First-principles data

Task: estimate the r²SCAN result for SrPt3Ge in P4/nmm.
Answer: interband ε2 (3 eV) 10 and interband ε2 (5 eV) 5.0

Q: What does r²SCAN give for Zr₄Ni₂S in No. 12?
A: The electrons per atom (filled shells, Zr 4d) is 3.1, the band centre from the Fermi level (filled shells, Zr 4d) is -2.06 eV, the electrons per atom (filled shells, Ni 3d) is 8.8, the band centre from the Fermi level (filled shells, Ni 3d) is -2.33 eV, the electrons per atom (filled shells, S 3p) is 4.4 and the band centre from the Fermi level (filled shells, S 3p) is -5.83 eV.

Q: What does r²SCAN give for Sr₃Rh₄Sb₄ in No. 71?
A: The mean Bader charge (Sr) is 1.42 e, the mean Bader charge (Rh) is -0.78 e and the mean Bader charge (Sb) is -0.28 e.

Q: What does r²SCAN give for PrVGe3 in P63/mmc?
A: The net moment without 4f moments is 0.00 μB per formula unit.

Q: What does r²SCAN give for Zr₆AgZn₅ in No. 71?
A: The interband ε2 (0.5 eV) is 45, the interband ε2 (0.75 eV) is 40, the interband ε2 (1 eV) is 32, the interband ε2 (1.25 eV) is 25, the interband ε2 (1.5 eV) is 22 and the interband ε2 (2 eV) is 25.

Task: estimate the r2SCAN+rVV10 result for Rb₂OsCl₄F₂ in No. 139.
Answer: Neel temperature 7.7 K, mean field temperature 10 K, Curie Weiss temperature -13 K, magnon bandwidth 3.0 meV, fastest magnon speed 2.1 km/s and slowest magnon speed 1.4 km/s

Q: What does r²SCAN give for TmScO₂Se in No. 11?
A: The formation energy is -3.37 eV/atom.

Q: What does r²SCAN give for LaPt₂Si in No. 63?
A: The width of hyperbolic range is 0.00 eV and the mean interband ε2 from 800 to 2500 nm is 26.

Q: What does r2SCAN+U give for spodiosite-type Ca₂CrO₄Cl?
A: The bulk modulus is 64 GPa.

Task: estimate the r2SCAN+rVV10 result for Zr₅Bi₄ in No. 87.
Answer: plasma frequency 2.47 eV, rms Fermi velocity 2.86 ×10⁵ m/s, resistivity times mean free path 24.6 ×10⁻¹⁶ Ω m², lowest plasma frequency 2.20 eV, highest plasma frequency 2.95 eV and resistivity times mean free path along best axis 16.8 ×10⁻¹⁶ Ω m²

Task: estimate the r2SCAN+U result for HgCoPuO₆ in No. 163.
Answer: electron density of states mass 5.2 m_e, effective density of conduction states at 300 K 3e+20 per cm³, distance to the next conduction band of its spin 0.09 eV, hole mass 1.9 m_e, hole density of states mass 3.3 m_e and effective density of valence states at 300 K 1.5e+20 per cm³

Q: What does r²SCAN give for Co₆Ga₅Al in No. 65 (remark: metallic, and in good metals electrons carry most of the heat)?
A: The bulk over shear modulus is 1.93, the longitudinal sound speed is 5.98 km/s, the transverse sound speed is 3.31 km/s, the mean sound speed is 3.69 km/s, the Debye temperature is 485 K and the minimum lattice thermal conductivity is 1.4 W/(m K).

Task: estimate the r2SCAN+rVV10 result for Sn₂WO₅ in No. 14.
Answer: mean Bader basin volume (Sn) 25.1 Å³, mean Bader basin volume (W) 9.2 Å³ and mean Bader basin volume (O) 14.3 Å³

Q: What does r²SCAN give for ordered LaSn₂.₅Ge₀.₅ in No. 107?
A: The width of hyperbolic range is 0.00 eV and the mean interband ε2 from 800 to 2500 nm is 76.

Q: What does r²SCAN give for Sc₅GeO₅ in No. 12?
A: The interband ε2 (3 eV) is 5.8 and the interband ε2 (5 eV) is 3.8.

Q: What does r²SCAN give for TcRh₆Sn in No. 123?
A: The colour CIELAB (L*) is 88, the colour CIELAB (a*) is 1, the colour CIELAB (b*) is 0.00 and the colour CIELAB (C*) is 1.

Q: What does r²SCAN give for CaMgAg4Ga2 in R-3m?
A: The interband ε2 (0.5 eV) is 64, the interband ε2 (0.75 eV) is 34, the interband ε2 (1 eV) is 28, the interband ε2 (1.25 eV) is 24, the interband ε2 (1.5 eV) is 17 and the interband ε2 (2 eV) is 13.

Q: What does r2SCAN+rVV10 give for LaY₂ScAs₄ in No. 10?
A: The field gradient Vzz (La) is 0.34 ×10²¹ V/m², the field gradient's asymmetry (La) is 0.03, the quadrupole coupling size (La) is 1.70 MHz, the highest NQR line (La) is 0.364 MHz, the field gradient Vzz (Sc) is -0.29 ×10²¹ V/m² and the field gradient's asymmetry (Sc) is 0.11.

Task: estimate the r²SCAN result for MgPtZn in No. 187.
Answer: interband ε2 (0.5 eV) 3.7, interband ε2 (0.75 eV) 2.5, interband ε2 (1 eV) 6.2, interband ε2 (1.25 eV) 22, interband ε2 (1.5 eV) 21 and interband ε2 (2 eV) 17

Q: What does r²SCAN give for Y₂Zn₂Ga in No. 12?
A: The nearest neighbours (Zn–Ga) is 2.53 Å and the nearest neighbours (Y–Zn) is 3.01 Å.

Q: What does r2SCAN+rVV10 give for La6CoPt2Br3 in C2/m?
A: The nearest neighbours (La–Co) is 2.76 Å, the nearest neighbours (La–Pt) is 2.92 Å and the nearest neighbours (La–Br) is 3.32 Å.

Q: What does r²SCAN give for NaPaF5 in C2/c?
A: The net magnetic moment is 0.00 μB/atom.

Task: estimate the r²SCAN result for La₃Rh₈Pd in No. 166.
Answer: electrons per atom (filled shells, La 5d) 2.1, band centre from the Fermi level (filled shells, La 5d) -2.49 eV, electrons per atom (filled shells, La 4f) 0.2, band centre from the Fermi level (filled shells, La 4f) -1.75 eV, electrons per atom (filled shells, Rh 4d) 8.2 and band centre from the Fermi level (filled shells, Rh 4d) -2.39 eV

Q: What does r2SCAN+rVV10 give for Cs2KPaS4 in P2/m?
A: The electron mass (along b) is 2.8 m_e and the electron mass (along [101]) is 12 m_e.

Task: estimate the r²SCAN result for Eu₅Si₃ in No. 140.
Answer: states at the Fermi level per eV per atom of its element (Eu 5d) 0.29, states at the Fermi level per eV per atom of its element (Eu 4f) 0.91 and states at the Fermi level per eV per atom of its element (Si 3p) 0.34

Task: estimate the r2SCAN+rVV10 result for CdI2-type silicon(IV) sulfide in No. 164.
Answer: gap slope with pressure -9.9 meV/GPa, theoretical gap slope with log volume 0.28 eV, theoretical least direct gap slope with log volume -0.04 eV and hydrostatic bulk modulus 28.0 GPa

Task: estimate the r²SCAN result for Mg4In4Ga in I4/mmm.
Answer: unscreened plasma energy of free electrons 7.40 eV, least unscreened plasma energy over polarisations 7.31 eV, lowest plasmon 11.64 eV, plasmonic quality −ε1/ε2 at 633 nm 1.5, sunlight absorbed by an opaque piece 14 % and daylight through a 10 nm film 12 %

Q: What does r²SCAN give for Nb3Ru4In in R-3m?
A: The density is 10.4 g/cm³.

Task: estimate the r²SCAN result for BaMgCu₂Si₂ in No. 164.
Answer: colour CIELAB (L*) 67, colour CIELAB (a*) 0.00, colour CIELAB (b*) -8 and colour CIELAB (C*) 8

Q: What does r2SCAN+rVV10 give for SrIn₂Cl₈ in No. 13?
A: The nearest neighbours (In–Cl) is 2.37 Å and the nearest neighbours (Sr–Cl) is 3.00 Å.

Task: estimate the r²SCAN result for the 193Ir Mössbauer spectrum of Hf3Ir6Si5 in Pmmn.
Answer: mean isomer shift against Ir metal 0.06 mm/s

Q: What does r2SCAN shifted to the HSE06 gap give for Sc2O2S in Fddd?
A: The refractive index at long wavelengths is 2.36, the electronic permittivity is 5.57, the refractive index at 589 nm is 2.46, the birefringence at long wavelengths is 0.112, the birefringence at 589 nm is 0.137 and the Abbe number is 19.